Calculated properties

formula, case, functional, remark, result
F solute at the Σ5(310)[001] STGB in fcc Cu, 1 solute atom per 0.81 nm², RPBE, only its sign in r2SCAN was checked against measurements, "ΔW_sep per solute atom (Rice-Wang), solute at the most stable site of either fracture surface, negative for embrittlement -1.60 eV"
Nb impurity at the bcc-Mo Σ11(113)[1-10] STGB, 1 solute atom per 0.99 nm², DFT (PBEsol), only its sign in r2SCAN was checked against measurements, "Δ(2γ_int) per solute atom in the Rice-Wang model, solute in the as-cleaved position (negative = embrittling) 0.42 eV"
B at the (11-24)[1-100] symmetric tilt grain boundary in hcp Ru, one solute atom per 0.65 nm², RPBE, only its sign in r2SCAN was checked against measurements, "ΔW_sep per solute atom (Rice-Wang), solute at the most stable site of either fracture surface, negative for embrittlement 0.41 eV"
Al at the Ir Σ3 (112)[1-10] symmetric tilt GB (fcc), 1 solute atom per 0.72 nm², RPBE, only its sign in r2SCAN was checked against measurements, "ΔW_sep per solute atom (Rice-Wang), solute at the most stable site of either fracture surface, negative for embrittlement -0.40 eV"